{"compound": "w-AlN", "system": "C_N-Zr_Al associate, charge -1, spin 1/2, about Cs symmetry, nucleus: N with 4 Al at 1.89 to 1.91 Å, 3.52 Å from the atom with the most spin", "method": "HSE06", "remark": "rough, as it's sensitive to the k-mesh", "isotropic ¹⁴N hfcc [MHz]": 4.42, "¹⁴N anisotropic hyperfine constant b (A∥ = a + 2b) [MHz]": 0.23}
{"compound": "wurtzite GaN", "space_group": "P63mc", "system": "Mn on Ga's site next to a vacancy of Ga, charge +2, spin 5/2, about Cs symmetry, nucleus: Ga with 4 N at 1.93 to 1.95 Å, 5.17 Å from the atom with the most spin", "method": "PBEsol on HSE06 geometries", "remark": "a state with opposed spins is lower; the ground state is unsure; not a gapped ground state in this method; the isotropic part lacks core polarization", "⁶⁹Ga isotropic hyperfine coupling [MHz]": -18.1, "⁶⁹Ga anisotropic hyperfine parameter b (A∥ = a + 2b) [MHz]": 0.43}